Simulation summary

S on N's site next to a vacancy of N in rock-salt ZrN (space group Fm-3m) (in the lowest form on its migration path) was studied in r2SCAN (remark: a rival form or path lies close; not checked against measurements), where its relaxation volume equals 11.5 Å3.
Within HSE06, a boron interstitial defect in Si-I (lowest formation energy configuration for each q) is found to have a V$_{rel}$ (q = +1, E$_{F}$ = VBM) of -3.2 Å3, a relaxation volume of the defect with charge +1, electron chemical potential at the CBM of -6.1 Å3, a strain derivative of the defect formation energy, dE_f/dε, for biaxial tension in the (001) plane, q = +1, E$_{F}$ at the VBM of 25 meV/%, a rate of change of the formation energy with uniaxial-stress tensile strain along [110], q = +1, Fermi energy at the valence band edge, lowest value over orientations of 2 meV/% and a maximum strain derivative of the defect formation energy over orientations, uniaxial tension along [110], charge state +1, Fermi level at the VBM of 21 meV/%.
Cl on Al's site in Os2Al3 (space group I4/mmm) (the 4e Al site) was studied in r2SCAN, where its relaxation volume in a 245-site supercell equals 2.2 Å3, its nearest defect atom–Os distance equals 2.35 Å, its off-centre displacement of the Cl defect atom from its site equals 0.24 Å and its net atomic charge of the Cl defect atom from Bader analysis equals -0.68 e.
C on O's site in monoclinic HfO2 (space group P21/c) (in its lowest form at each charge) was studied in r2SCAN (remark: not checked against measurements), where its V$_{rel}$ (q = +3, E$_{F}$ = VBM) equals -2.0 Å3 and its relaxation volume of the defect with charge +3, electron chemical potential at the CBM equals 0.6 Å3.
A boron interstitial defect in rutile GeO$_{2}$ (most stable configuration on the diffusion path) was studied in HSE06 (remark: not checked against measurements), where its V$_{rel}$ (q = +3, E$_{F}$ = VBM) equals 9.0 Å3 and its relaxation volume of the defect with charge +3, electron chemical potential at the CBM equals 34.3 Å3.
A boron-on-magnesium substitution in rock-salt MgO (lowest formation energy configuration for each q) was studied in DD-r2SCAN (remark: not checked against measurements), where its V$_{rel}$ (q = +1, E$_{F}$ = VBM) equals 2.9 Å3, its relaxation volume of the defect with charge +1, electron chemical potential at the CBM equals 13.3 Å3, its strain derivative of the defect formation energy, dE_f/dε, for biaxial tension in the (001) plane, q = +1, E$_{F}$ at the VBM equals -46 meV/%, its rate of change of the formation energy with uniaxial-stress tensile strain along [110], q = +1, Fermi energy at the valence band edge, lowest value over orientations equals -44 meV/% and its maximum strain derivative of the defect formation energy over orientations, uniaxial tension along [110], charge state +1, Fermi level at the VBM equals 1 meV/%.
Within DD-r2SCAN, an oxygen vacancy defect in zircon-type HfSiO$_{4}$ (lowest formation energy configuration for each q) (remark: not checked against measurements) is found to have a relaxation volume of the defect with charge 0 of -3.3 Å3, a slope of the defect formation energy versus biaxial strain in the (001) plane (tensile positive) for charge state 0 of 51 meV/%, a dE_f/dε for uniaxial stress ∥ [100] (ε > 0 in tension, q = 0, min. over orientations) of 16 meV/% and a highest slope of formation energy vs. tensile strain among defect orientations, uniaxial stress along [100], charge 0 of 32 meV/%.
A vacancy of O in monoclinic ZrO2 (space group P21/c) (in its lowest form at each charge) was studied in DD-r2SCAN (remark: not checked against measurements), where its V$_{rel}$ (q = +1, E$_{F}$ = VBM) equals -1.8 Å3 and its relaxation volume of the defect with charge +1, electron chemical potential at the CBM equals -1.4 Å3.
In on Al's site in B2 NiAl (space group Pm-3m) was studied in r2SCAN (remark: not checked against measurements), where its relaxation volume equals 7.2 Å3, its slope of the defect formation energy versus biaxial strain in the (001) plane (tensile positive) equals -57 meV/% and its ∂E$_{form}$/∂ε for [100] uniaxial loading with free lateral relaxation, tensile strain positive equals -18 meV/%.
Within DD-r2SCAN, a boron-on-silicon substitution in zinc-blende SiC (lowest formation energy configuration for each q) (remark: not checked against measurements) is found to have a relaxation volume of the defect with charge 0 of -3.9 Å3, a slope of the defect formation energy versus biaxial strain in the (001) plane (tensile positive) for charge state 0 of 77 meV/%, a dE_f/dε for uniaxial stress ∥ [110] (ε > 0 in tension, q = 0, min. over orientations) of 18 meV/% and a highest slope of formation energy vs. tensile strain among defect orientations, uniaxial stress along [110], charge 0 of 64 meV/%.
A calcium-on-aluminum substitution in wurtzite AlN (space group #186) (lowest formation energy configuration for each q) was studied in DD-r2SCAN (remark: not checked against measurements), where its relaxation volume of the defect with charge 0 equals 12.2 Å3, its slope of the defect formation energy versus biaxial strain in the (001) plane (tensile positive) for charge state 0 equals -286 meV/% and its dE_f/dε (uniaxial stress ∥ [100], tensile ε > 0, q = 0) equals -102 meV/%.
One B atom captured by the Ti monovacancy in TiSi (space group #62) (3 Si and 6 Ti around the B atom, Si of the host moved out of lattice position) was studied in r2SCAN (remark: rough, from a coarse k-mesh), where its relaxation volume equals -5.5 Å3.
A platinum-on-ruthenium substitution in RuSi (space group #221) was studied in r2SCAN, where its relaxation volume in a 216-site supercell equals 4.4 Å3, its nearest defect atom–Si distance equals 2.60 Å and its net atomic charge of the Pt defect atom from Bader analysis equals -1.13 e.
Within r2SCAN, Mg on Al's site next to interstitial H in θ-Al2O3 (space group C2/m) (in its lowest form at each charge) (remark: the pair may not be bound; not checked against measurements) is found to have a V$_{rel}$ (q = -2, E$_{F}$ = VBM) of 11.4 Å3, a relaxation volume of the defect with charge -2, electron chemical potential at the CBM of -2.9 Å3, a strain derivative of the defect formation energy, dE_f/dε, for biaxial tension in the (001) plane, q = -2, E$_{F}$ at the VBM of -203 meV/% and a formation energy change per unit tensile strain under [100] uniaxial stress, q = -2, E$_{F}$ at the valence band maximum of -77 meV/%.
Within r2SCAN, a niobium antisite on the aluminum site in Al$_{3}$Nb (space group #139) (D022, mult. 4, site sym. -4m2) is found to have a relaxation volume in a 108-site supercell of 7.1 Å3 and a Bader charge on the Nb antisite of 0.05 e.
Within RPBE, a nitrogen interstitial defect in face-centered cubic Au (most stable configuration on the diffusion path) (remark: the same calculation in PBEsol missed its lab check) is found to have a relaxation volume of 14.7 Å3.
An oxygen interstitial defect adjacent to a magnesium-on-silicon substitution in beta-Si$_{3}$N$_{4}$ (space group #176) (lowest formation energy configuration for each q) was studied in HSE06 (remark: not checked against measurements), where its V$_{rel}$ (q = -1, E$_{F}$ = VBM) equals 12.3 Å3 and its relaxation volume of the defect with charge -1, electron chemical potential at the CBM equals 10.1 Å3.
Within r2SCAN, Ar migration by the interstitial mechanism in Mo (space group Im-3m) (at the highest saddle for diffusion in three dimensions, Ar next to 5 Mo) (remark: rough, from a coarse k-mesh) is found to have a relaxation volume of 21.5 Å3.
A manganese-on-yttrium substitution in cubic Y$_{2}$O$_{3}$ (lowest formation energy configuration for each q) was studied in DD-r2SCAN (remark: not checked against measurements), where its relaxation volume of the defect with charge 0 equals -11.3 Å3.
A lithium-on-indium substitution in bixbyite In$_{2}$O$_{3}$ (space group #206) (lowest formation energy configuration for each q) was studied in r2SCAN (remark: not checked against measurements), where its V$_{rel}$ (q = -2, E$_{F}$ = VBM) equals -0.2 Å3, its relaxation volume of the defect with charge -2, electron chemical potential at the CBM equals -11.0 Å3, its lowest (most negative or least positive) strain derivative of the formation energy among defect orientations, (001) biaxial tension, charge state -2, Fermi level at the valence band maximum equals -3 meV/%, its (dE_f/dε_∥)_max over orientations, (001) biaxial strain, tension positive, q = -2, E$_{F}$ = E$_{VBM}$ equals 5 meV/%, its rate of change of the formation energy with uniaxial-stress tensile strain along [110], q = -2, Fermi energy at the valence band edge, lowest value over orientations equals -6 meV/% and its maximum strain derivative of the defect formation energy over orientations, uniaxial tension along [110], charge state -2, Fermi level at the VBM equals 9 meV/%.
Ge on P's site in zinc-blende InP (space group F-43m) (in its lowest form at each charge) was studied in DD-r2SCAN, where its relaxation volume of the defect with charge 0 equals 7.2 Å3, its slope of the defect formation energy versus biaxial strain in the (001) plane (tensile positive) for charge state 0 equals -29 meV/%, its dE_f/dε for uniaxial stress ∥ [110] (ε > 0 in tension, q = 0, min. over orientations) equals -32 meV/% and its highest slope of formation energy vs. tensile strain among defect orientations, uniaxial stress along [110], charge 0 equals 3 meV/%.
A helium interstitial defect in orthorhombic NiSi (space group #62) (most stable configuration on the diffusion path) was studied in RPBE (remark: not checked against measurements), where its relaxation volume equals 7.8 Å3.
One O atom captured by the Al monovacancy in TiAl$_{3}$ (space group #139) (most stable of the nonequivalent Al vacancy sites, O with 2 Al and 2 Ti neighbors) was studied in r2SCAN (remark: rough, from a coarse k-mesh), where its relaxation volume equals 1.7 Å3.
Within r2SCAN, a nitrogen-on-oxygen substitution adjacent to an aluminum-on-zinc substitution in InGaZnO$_{4}$ (space group #10) (cation-ordered cell, minimum-energy defect configuration for every charge state) (remark: not checked against measurements) is found to have a relaxation volume of the defect with charge 0 of -4.0 Å3, a slope of the defect formation energy versus biaxial strain in the (001) plane (tensile positive) for charge state 0 of 76 meV/% and a dE_f/dε (uniaxial stress ∥ [100], tensile ε > 0, q = 0) of 28 meV/%.
Within r2SCAN, chlorine at a substitutional site in Ir (space group #225) is found to have a relaxation volume in a 216-site supercell of 4.4 Å3, a nearest defect atom–Ir distance of 2.33 Å, an off-centre displacement of the Cl defect atom from its site of 0.61 Å and a net atomic charge of the Cl defect atom from Bader analysis of -0.31 e.
An oxygen interstitial adjacent to a hydrogen interstitial defect in monoclinic Ga$_{2}$O$_{3}$ (lowest formation energy configuration for each q) was studied in DD-r2SCAN (remark: not checked against measurements), where its V$_{rel}$ (q = +1, E$_{F}$ = VBM) equals 10.5 Å3, its relaxation volume of the defect with charge +1, electron chemical potential at the CBM equals 17.7 Å3, its strain derivative of the defect formation energy, dE_f/dε, for biaxial tension in the (001) plane, q = +1, E$_{F}$ at the VBM equals -187 meV/% and its formation energy change per unit tensile strain under [100] uniaxial stress, q = +1, E$_{F}$ at the valence band maximum equals -19 meV/%.
A zirconium-on-aluminum substitution in theta-CuAl$_{2}$ (space group #140) was studied in r2SCAN (remark: not checked against measurements), where its relaxation volume equals 7.8 Å3, its slope of the defect formation energy versus biaxial strain in the (001) plane (tensile positive) equals 43 meV/% and its ∂E$_{form}$/∂ε for [100] uniaxial loading with free lateral relaxation, tensile strain positive equals 14 meV/%.
Boron hopping between interstitial positions in RhAl (space group #221) (B surrounded by 2 Al and 4 Rh at the rate-determining saddle point for three-dimensional diffusion) was studied in r2SCAN (remark: rough, from a coarse k-mesh), where its relaxation volume equals 13.6 Å3.
Within RPBE, an aluminum-on-silicon substitution in B20 CoSi (space group #198) (remark: not checked against measurements) is found to have a relaxation volume of 2.5 Å3, a slope of the defect formation energy versus biaxial strain in the (001) plane (tensile positive) of -39 meV/% and a ∂E$_{form}$/∂ε for [100] uniaxial loading with free lateral relaxation, tensile strain positive of -14 meV/%.
A hydrogen interstitial defect adjacent to a germanium-on-gallium substitution in hexagonal GaN (lowest formation energy configuration for each q) was studied in r2SCAN (remark: not checked against measurements), where its relaxation volume of the defect with charge 0 equals 2.1 Å3, its slope of the defect formation energy versus biaxial strain in the (001) plane (tensile positive) for charge state 0 equals -7 meV/%, its dE_f/dε for uniaxial stress ∥ [100] (ε > 0 in tension, q = 0, min. over orientations) equals -18 meV/% and its highest slope of formation energy vs. tensile strain among defect orientations, uniaxial stress along [100], charge 0 equals 6 meV/%.
Within r2SCAN, a chromium-on-silicon substitution in zinc-blende Si$_{0.5}$Ge$_{0.5}$ (ordered phase of the alloy, minimum-energy defect configuration at each q) (remark: not checked against measurements) is found to have a V$_{rel}$ (q = -1, E$_{F}$ = VBM) of 4.5 Å3, a relaxation volume of the defect with charge -1, electron chemical potential at the CBM of 7.3 Å3, a lowest (most negative or least positive) strain derivative of the formation energy among defect orientations, (001) biaxial tension, charge state -1, Fermi level at the valence band maximum of -72 meV/%, a (dE_f/dε_∥)_max over orientations, (001) biaxial strain, tension positive, q = -1, E$_{F}$ = E$_{VBM}$ of -10 meV/%, a rate of change of the formation energy with uniaxial-stress tensile strain along [110], q = -1, Fermi energy at the valence band edge, lowest value over orientations of -79 meV/% and a maximum strain derivative of the defect formation energy over orientations, uniaxial tension along [110], charge state -1, Fermi level at the VBM of 10 meV/%.
A beryllium vacancy defect adjacent to a copper-on-beryllium substitution in wurtzite BeO (most stable configuration on the diffusion path) was studied in HSE06 (remark: a rival form or path lies close; not checked against measurements), where its V$_{rel}$ (q = -2, E$_{F}$ = VBM) equals 13.3 Å3 and its relaxation volume of the defect with charge -2, electron chemical potential at the CBM equals -2.7 Å3.